DFT results

When an O atom (bonded to 2 In and 1 Ga; 3.21 Å from the defect) at an O vacancy (charge 0; the missing O was bonded to 2 In, 1 Ga and 1 Zn; nearest metals In at 1.4 Å, Ga at 1.7 Å, Zn at 2.5 Å, In at 2.5 Å and In at 3.7 Å) in amorphous InGaZnO_x (In/Ga/Zn molar ratio 3/1/1) is calculated with LAK on r²SCAN geometries (remark: such values missed their lab check; a learned potential made the glass), the nuclear quadrupole coupling constant C_Q of ¹⁷O is 4.04 MHz.

When an O atom (bonded to 2 In and 1 Ga; 3.74 Å from the defect) at an O vacancy (charge +2; the missing O was bonded to 2 Ga and 1 Zn; nearest metals Zn at 1.7 Å, Ga at 2.6 Å, Ga at 2.8 Å, Ga at 3.6 Å and Ga at 3.7 Å) in amorphous InGaZnO4 with a low mass density of 5.24 g cm⁻³ is calculated with LAK on r²SCAN geometries (remark: such values missed their lab check; a learned potential made the glass; includes a lasting rearrangement of the glass), the nuclear quadrupole coupling constant C_Q of ¹⁷O is 4.68 MHz.

When an O atom (bonded to 2 Ga and 2 Zn; 3.87 Å from the defect) at an O vacancy holding two H (charge +2; as one H on metal and a hydroxyl; the missing O was bonded to 2 Ga and 2 Zn; nearest metals Ga at 1.8 Å, Zn at 2.6 Å, Zn at 2.9 Å, Ga at 3.0 Å and Zn at 3.1 Å) in amorphous Ga-Zn oxide (Ga:Zn = 1:1) is calculated with HSE06 on r²SCAN geometries (remark: such values missed their lab check; a learned potential made the glass), the nuclear quadrupole coupling constant C_Q of ¹⁷O is -2.27 MHz.

We ran DFT-r2SCAN on an O atom (bonded to 2 Ga and 1 Zn; 3.53 Å from the defect) at an O vacancy (charge 0; the missing O was bonded to 2 Ga and 1 Zn; nearest metals Ga at 1.5 Å, Ga at 1.8 Å, Ga at 3.2 Å, Zn at 3.3 Å and Zn at 3.4 Å) in amorphous InGaZnO_x (In/Ga/Zn molar ratio 1/1/2) (remark: such values missed their lab check; a learned potential made the glass; includes a lasting rearrangement of the glass) and found that its nuclear quadrupole coupling constant C_Q of ¹⁷O is 6.53 MHz and its EFG asymmetry parameter η is 0.65.